{"formula": "SnGe7", "sg": "R3m", "case": "+3% biaxial strain in the (0001) plane", "xc": "revTPSS", "density of states within about 0.2 eV of the Fermi level [states/eV per atom]": 0.060}
{"formula": "β-WB", "sg": "Cmcm", "case": "at 5 GPa", "xc": "DFT (r2SCAN)", "density of states within about 0.2 eV of the Fermi level [states/eV per atom]": 0.365, "mean Fermi velocity [10⁵ m/s]": 7.126, "melting point [K]": 2864, "lab value": "WB (β, Cmcm) at ambient pressure: melting point 2800 °C"}
{"formula": "Al1 C1 In1 Zr1", "sg": "P6̄m2, #187", "xc": "DFT (PBEsol)", "density of states within about 0.2 eV of the Fermi level [states/eV per atom]": 0.539}
{"formula": "Hf1 Se4 W1", "sg": "P3m1, #156", "xc": "DFT (LDA)", "density of states within about 0.2 eV of the Fermi level [states/eV per atom]": 0.323}
{"formula": "fcc Pd", "xc": "DFT (PBEsol)", "density of states within about 0.2 eV of the Fermi level [states/eV per atom]": 2.115, "mean Fermi velocity [10⁵ m/s]": 2.986}
{"formula": "As3 Ga1 In1 Sc1", "sg": "I4mm, #107", "xc": "DFT (PBE)", "density of states within about 0.2 eV of the Fermi level [states/eV per atom]": 0.403}
{"formula": "Al1 Ga1 Ti2", "sg": "Pmmm, #47", "xc": "LAK", "density of states within about 0.2 eV of the Fermi level [states/eV per atom]": 0.685}
{"formula": "MnFe2Ni3", "sg": "P4/mmm", "case": "-0.5% biaxial strain in the (001) plane", "xc": "DFT (PBEsol)", "density of states within about 0.2 eV of the Fermi level [states/eV per atom]": 1.015, "spin polarisation near the Fermi level [%]": 22.48, "largest spin moment on one atom [μB]": 2.454, "energy relative to the unstrained cell [meV/atom]": 0.643, "mean in-plane stress, positive in tension [GPa]": -1.699}
{"formula": "bcc Nb", "xc": "DFT (LDA)", "density of states within about 0.2 eV of the Fermi level [states/eV per atom]": 1.466, "mean Fermi velocity [10⁵ m/s]": 5.789}
{"formula": "Cr3 S4", "case": "2D form, lattice fixed to that of Cr₃Se₄", "xc": "RPBE", "density of states within about 0.2 eV of the Fermi level [states/eV per atom]": 0.499, "spin polarisation near the Fermi level [%]": 98.84, "largest spin moment on one atom [μB]": 3.489}
{"formula": "Ge1 Mo1 Si3 W1", "sg": "P4mm, #99", "case": "(001) in-plane biaxial strain of +2%", "xc": "DFT (LDA)", "density of states within about 0.2 eV of the Fermi level [states/eV per atom]": 0.110, "energy relative to the unstrained cell [meV/atom]": 16.23, "mean in-plane stress, positive in tension [GPa]": 9.302}
{"formula": "HfPt2Te6", "sg": "C2/m", "xc": "optB86b-vdW", "density of states within about 0.2 eV of the Fermi level [states/eV per atom]": 0.316}
{"formula": "Pt1 S4 Ta1", "sg": "P2/m, #10", "xc": "rSCAN", "density of states within about 0.2 eV of the Fermi level [states/eV per atom]": 0.549}
{"formula": "β-NiAl", "xc": "DFT (LDA)", "density of states within about 0.2 eV of the Fermi level [states/eV per atom]": 0.406, "mean Fermi velocity [10⁵ m/s]": 7.319}
{"formula": "Ge9 Sn1", "sg": "Imm2, #44", "case": "uniaxially strained by +1.6% along [001], zero transverse strain", "xc": "GFN1-xTB (tight binding)", "density of states within about 0.2 eV of the Fermi level [states/eV per atom]": 0.026, "energy relative to the unstrained cell [meV/atom]": 1.932, "uniaxial stress, positive in tension [GPa]": 1.554}
{"formula": "MnNiP", "sg": "P-62m", "case": "-3.6% biaxial strain in the (0001) plane", "xc": "DFT (LDA)", "density of states within about 0.2 eV of the Fermi level [states/eV per atom]": 0.895, "largest spin moment on one atom [μB]": 0.004, "mean in-plane stress, positive in tension [GPa]": -5.922, "spin polarisation near the Fermi level [%]": -9.40}
{"formula": "Fe1 Mn1 Ni3 Pd3", "sg": "P4̄m2, #115", "case": "(001) in-plane biaxial strain of -2%", "xc": "DFT (PBEsol)", "density of states within about 0.2 eV of the Fermi level [states/eV per atom]": 0.691, "spin polarisation near the Fermi level [%]": -38.22, "largest spin moment on one atom [μB]": 3.617, "energy relative to the unstrained cell [meV/atom]": 8.503, "mean in-plane stress, positive in tension [GPa]": -5.564}
{"formula": "Pb3CdTaP4", "sg": "P-43m", "case": "at 8 GPa", "xc": "DFT (PBEsol)", "density of states within about 0.2 eV of the Fermi level [states/eV per atom]": 0.530}
{"formula": "Au3 In1", "sg": "Fm3̄m, #225", "xc": "DFT (r2SCAN)", "density of states within about 0.2 eV of the Fermi level [states/eV per atom]": 0.272, "mean Fermi velocity [10⁵ m/s]": 14.10}
{"formula": "Ba1 O6 Ru2 Sr1", "sg": "Amm2, #38", "case": "[001], [010] shear strain component = +1.5%", "xc": "AM05", "density of states within about 0.2 eV of the Fermi level [states/eV per atom]": 0.598}
{"formula": "NiCuAl2", "sg": "P4/mmm", "case": "+1% uniaxial strain along [001]", "xc": "DFT (PBEsol)", "density of states within about 0.2 eV of the Fermi level [states/eV per atom]": 0.221, "mean Fermi velocity [10⁵ m/s]": 9.227, "energy relative to the unstrained cell [meV/atom]": 0.226, "uniaxial stress, positive in tension [GPa]": 0.605}
{"formula": "Nb1 Ru2 Ta1", "sg": "P4/mmm, #123", "case": "(100) in-plane biaxial strain of +3%", "xc": "DFT (LDA)", "density of states within about 0.2 eV of the Fermi level [states/eV per atom]": 0.903}
{"formula": "α-MnS", "sg": "Fm-3m", "case": "at 12 GPa", "xc": "DFT (PBE)", "remark": "not the ground state", "density of states within about 0.2 eV of the Fermi level [states/eV per atom]": 0.688, "mean Fermi velocity [10⁵ m/s]": 5.868, "spin polarisation near the Fermi level [%]": -26.19, "largest spin moment on one atom [μB]": 3.567, "Drude plasma energy (mean over directions) [eV]": 7.083, "resistivity times mean free path, ρλ (mean over directions) [10⁻¹⁶ Ω m²]": 6.558, "lab value": "MnS (α, Fm-3m) at ambient pressure: ordered moment 5 μB (for Mn, low temperature, neutron diffraction)"}
{"formula": "hcp Ta", "xc": "DFT (PBEsol)", "density of states within about 0.2 eV of the Fermi level [states/eV per atom]": 1.238}